Q: What does r2SCAN+rVV10 give for Ca2ZnSbP (P21/m)?
A: The elastic stiffness constant C46 is 1.3 GPa.

Q: What does r2SCAN+rVV10 give for KV3Sb5 (P6/mmm)?
A: The elastic stiffness constant C11 is 117 GPa, the elastic stiffness constant C12 is 54.2 GPa, the elastic stiffness constant C13 is 11.1 GPa, the elastic stiffness constant C33 is 34.1 GPa and the elastic stiffness constant C44 is 3.8 GPa.

Q: What does r2SCAN give for Pd3PtGe4 (Pm)?
A: The elastic stiffness constant C46 is -0.9 GPa.

Q: What does r2SCAN give for GaRhS3 (Pnma)?
A: The elastic stiffness constant C11 is 49.6 GPa, the elastic stiffness constant C12 is 25.5 GPa, the elastic stiffness constant C13 is 38.3 GPa, the elastic stiffness constant C22 is 145 GPa, the elastic stiffness constant C23 is 22.2 GPa and the elastic stiffness constant C33 is 66.0 GPa.

Task: estimate the r2SCAN result for Ca2Ru5Ga9 (I4/mmm).
Answer: elastic stiffness constant C11 218 GPa, elastic stiffness constant C12 106 GPa, elastic stiffness constant C13 89.1 GPa, elastic stiffness constant C33 222 GPa, elastic stiffness constant C44 82.0 GPa and elastic stiffness constant C66 100 GPa

Task: estimate the r2SCAN result for Ba2AuGe (Cmcm).
Answer: elastic stiffness constant C11 58.0 GPa, elastic stiffness constant C12 19.4 GPa, elastic stiffness constant C13 24.8 GPa, elastic stiffness constant C22 29.2 GPa, elastic stiffness constant C23 14.5 GPa and elastic stiffness constant C33 50.4 GPa

Task: estimate the r2SCAN+rVV10 result for fibrous red P.
Answer: elastic stiffness constant C45 -0.2 GPa, elastic stiffness constant C46 1.7 GPa and elastic stiffness constant C56 3.7 GPa

Task: estimate the r2SCAN result for CaTiIr2Al (I-4m2).
Answer: elastic stiffness constant C11 170 GPa, elastic stiffness constant C12 103 GPa, elastic stiffness constant C13 116 GPa, elastic stiffness constant C33 226 GPa, elastic stiffness constant C44 33.1 GPa and elastic stiffness constant C66 65.4 GPa

Task: estimate the r2SCAN result for Zr2NiGe2 (C2/m).
Answer: elastic stiffness constant C11 264 GPa, elastic stiffness constant C12 116 GPa, elastic stiffness constant C13 72.3 GPa, elastic stiffness constant C22 232 GPa, elastic stiffness constant C23 113 GPa and elastic stiffness constant C33 263 GPa

Task: estimate the r2SCAN+rVV10 result for VTe3 (P2_1/c).
Answer: elastic stiffness constant C11 39.7 GPa, elastic stiffness constant C12 16.5 GPa, elastic stiffness constant C13 21.0 GPa, elastic stiffness constant C22 76.0 GPa, elastic stiffness constant C23 24.7 GPa and elastic stiffness constant C33 71.1 GPa

Task: estimate the r2SCAN result for GaRhO3 (R-3).
Answer: elastic stiffness constant C15 44.5 GPa

Q: What does r2SCAN+U give for Sr2ScWO6 (P-1)?
A: The elastic stiffness constant C45 is -16.5 GPa, the elastic stiffness constant C46 is -1.8 GPa and the elastic stiffness constant C56 is -3.2 GPa.

Task: estimate the r2SCAN+rVV10 result for La4GeAsS2 (P2/m).
Answer: elastic stiffness constant C11 122 GPa, elastic stiffness constant C12 39.4 GPa, elastic stiffness constant C13 51.8 GPa, elastic stiffness constant C22 130 GPa, elastic stiffness constant C23 54.8 GPa and elastic stiffness constant C33 115 GPa

Task: estimate the r2SCAN result for Sc6InS3 (P2_1/m).
Answer: elastic stiffness constant C46 9.6 GPa

Task: estimate the r2SCAN result for PrP5 (P2_1/m).
Answer: elastic stiffness constant C11 92.8 GPa, elastic stiffness constant C12 41.1 GPa, elastic stiffness constant C13 39.3 GPa, elastic stiffness constant C22 161 GPa, elastic stiffness constant C23 39.6 GPa and elastic stiffness constant C33 129 GPa

Q: What does r2SCAN+rVV10 give for La4SbTe3 (Cmmm)?
A: The elastic stiffness constant C44 is 15.0 GPa, the elastic stiffness constant C55 is 68.7 GPa and the elastic stiffness constant C66 is 15.0 GPa.